In experiments on Pb2Bi2Te5 (Pb2Bi2Se5 type, P-3m1), the density is 8.1 g/cm³ (film, from lattice parameters, electron diffraction). When Pb2Bi2Te5 [P3m1, no. 156] is calculated with r2SCAN+rVV10, the density is 7.80 g/cm³ and the cohesive energy is 2.99 eV/atom. We ran PBE on Ti2Nb [I4/mmm, no. 139] and found that its density is 5.97 g/cm³, its energy above competing phases is 64 meV/atom, its cohesive energy is 5.79 eV/atom and its states at Fermi level is 1.97 per eV per atom.